Calculated properties

Task: estimate the r2SCAN+rVV10 result for a neutral S atom on C's site in H-terminated diamond(001)-(2×1) (1.01 nm² cell) (remark: a carrier lies partly on the slab's underside).
Answer: Bader charge of the S atom (in the top atomic layer) 0.37 e, Bader charge of the S atom (in the third atomic layer (between the dimer rows)) 0.49 e, Bader charge of the S atom (in the fourth atomic layer (between the dimer rows)) 0.55 e and Bader charge of the S atom (in the top atomic layer, without that site's H) 0.03 e